HSE06 hybrid DFT gives MgZnSn2Sb4 in I-4 (1 + 1 superlattice) a computed band gap of 0.66 eV.
HISS predicts that PbSnCo in No. 127 (1 + 1 superlattice) has a computed band gap of 0.00 eV.
DFT (PBEsol) gives YLu in P-6m2 (3 + 3 superlattice) a computed band gap of 0.00 eV.
HSE06 hybrid DFT gives SnAg2MgTe4 in No. 111 a computed band gap of 0.20 eV.
HSE12 predicts that a sheet of PbAt2 has a computed band gap of 2.92 eV.
HSE06 hybrid DFT predicts that MoTaTi2GeSi in No. 99 (1 + 1 superlattice) has a computed band gap of 0.00 eV.
HSE06 hybrid DFT gives Cu6PtNiIrCo in No. 1 (2 + 2 superlattice) a computed band gap of 0.00 eV.
HSE06 hybrid DFT predicts that MgSiAsP in No. 81 (2 + 2 superlattice) has a computed band gap of 1.90 eV.